PET-MAD (a learned potential) predicts that a Σ3(112) grain boundary in Mo with S in hole 1, in a 2-fold cell has a segregation energy per defect of 0.334 eV and an excess volume of 0.670 Å.

PET-MAD (a learned potential) gives a Σ3(111) grain boundary in Mo with O in hole 1 and O in hole 3 a segregation energy per defect of -2.34 eV, a boundary energy of -2.56 J/m² and an excess volume of 0.934 Å.

PET-MAD (a learned potential) predicts that the Mo Σ5(310) GB with interstitial C (site 1) in a 2× supercell has a segregation energy per defect of -2.30 eV and an excess volume of 0.315 Å.

PET-MAD (a learned potential) gives a (11-22) grain boundary in Ru with C in hole 1 and O in hole 2 a segregation energy per defect of -0.613 eV, a boundary energy of -0.293 J/m² and an excess volume of 0.578 Å.

PET-MAD (a learned potential) gives a Σ11(113) grain boundary in Cu with C in hole 1 and O for its roomy atom and its tight atom taken out, in a 4-fold cell a segregation energy per defect of -0.495 eV, a boundary energy of 0.23 J/m² and an excess volume of 0.683 Å.

PET-MAD (a learned potential) gives the Mo Σ19(116) GB (structure 2, 2× supercell) with a vacancy at the expanded site a segregation energy per defect of -0.519 eV, a boundary energy of 2.64 J/m² and an excess volume of 0.256 Å.

PET-MAD (a learned potential) gives a (20-23) grain boundary in Ru with O at interstitial sites 1 and 2 a segregation energy per defect of -1.51 eV, a boundary energy of -0.0905 J/m² and an excess volume of 0.664 Å.

PET-MAD (a learned potential) gives the (10-11) ruthenium grain boundary containing an interstitial boron impurity in cavity 1 a segregation energy per defect of -1.12 eV and an excess volume of 0.500 Å.

r²SCAN predicts that a Σ3(111) grain boundary in Ir with O at interstitial site 2 has a segregation energy per defect of -1.66 eV, a boundary energy of -3.96 J/m², an excess volume of 1.25 Å and a specific resistance of 0.7049 fΩ m².

PET-MAD (a learned potential) predicts that a Σ7 twist (0001) grain boundary in Ru with S for its tight atom has a segregation energy per defect of -1.22 eV, a boundary energy of 0.653 J/m² and an excess volume of 0.390 Å.

PET-MAD (a learned potential, grain ang: 16, relaxed ang: 12) gives Cu Σ5(310) GB + S_i (site 1) + S_Cu (tight site) a segregation energy per defect of -0.876 eV and an excess volume of 1.87 Å.

LDA (Quantum ESPRESSO, on a learned potential's structure) gives a Σ5(310) grain boundary in Ir with B at interstitial site 1 and C at interstitial site 2 a segregation energy per defect of -1.64 eV.